Computed values

## Ga2NP in #8
HSE06+D3(BJ) results
electronic DOS in a window of about ±0.4 eV centered on the Fermi energy: 0.040 states/eV per atom

## ordered Mg0.75Zn0.25Se in #215
MACE-MPA-0 (machine-learned potential) results
G_Hill: 19.46 GPa
Young's modulus (Voigt–Reuss–Hill average): 51.56 GPa
elastic tensor component C11: 64.22 GPa
elastic tensor component C12: 41.47 GPa
elastic tensor component C44: 27.89 GPa
νH: 0.325

## Au3Rb2Cs in #123
LDA results
remark: doubtful
effective mass of electrons: 0.23 m0

## D022 Ni3Ta, -1.2% biaxial strain parallel to (100)
HSE results
electronic DOS in a window of about ±0.2 eV centered on the Fermi energy: 0.262 states/eV per atom
average band velocity magnitude at EF: 6.345 10⁵ m/s
strain energy: 3.483 meV/atom
mean in-plane stress (negative in compression): -4.009 GPa